Task: estimate the PBE result for LiB2F7 (C2, #5).
Answer: volumetric mass density 2.26 g/cm^3, signed distance to the hull of all other phases (positive above) 20 meV per atom and atomisation energy per atom 5.11 eV per atom

Q: What does r2SCAN+rVV10 give for CsLiZn2Br6 (I4/mcm, #140)?
A: The volumetric mass density is 3.46 g/cm^3 and the atomisation energy per atom is 2.68 eV per atom.

Q: What does r2SCAN give for RbMgSeBr (Pca2_1, #29)?
A: The volumetric mass density is 3.19 g/cm^3, the signed distance to the hull of all other phases (positive above) is 66 meV per atom and the atomisation energy per atom is 3.24 eV per atom.

Q: What does PBE give for low-temperature rhombohedral GaMo4S8?
A: The volumetric mass density is 4.98 g/cm^3, the signed distance to the hull of all other phases (positive above) is 41 meV per atom and the atomisation energy per atom is 4.82 eV per atom.

Q: What does r2SCAN give for TlAlF6 (Imma)?
A: The volumetric mass density is 3.91 g/cm^3, the signed distance to the hull of all other phases (positive above) is 50 meV per atom and the atomisation energy per atom is 4.26 eV per atom.

Q: What does PBE give for MnPtF8 (Imm2, #44)?
A: The volumetric mass density is 5.10 g/cm^3, the signed distance to the hull of all other phases (positive above) is 1 meV per atom and the atomisation energy per atom is 3.62 eV per atom.

Task: estimate the r2SCAN result for tetragonal rubidium hyperoxide (I4/mmm, #139).
Answer: volumetric mass density 3.22 g/cm^3
Experimentally, RbO2 (tetragonal, I4/mmm) has a density of 3 g/cm³ (298 K).

Task: estimate the PBE result for LiB6S3 (R-3).
Answer: volumetric mass density 2.39 g/cm^3 and atomisation energy per atom 5.23 eV per atom

Q: What does r2SCAN+rVV10 give for NaHfON (P2_1/m, #11)?
A: The volumetric mass density is 7.72 g/cm^3 and the atomisation energy per atom is 6.12 eV per atom.

Task: estimate the r2SCAN+D4 result for IrAsTe2Cl (P21).
Answer: volumetric mass density 7.61 g/cm^3 and signed distance to the hull of all other phases (positive above) 132 meV per atom

Task: estimate the r2SCAN+U+rVV10 result for Cs2CrTiCl6 (C2/m, #12).
Answer: volumetric mass density 3.49 g/cm^3 and signed distance to the hull of all other phases (positive above) 4 meV per atom

Task: estimate the r2SCAN result for YbVO4 (I41/amd).
Answer: volumetric mass density 6.18 g/cm^3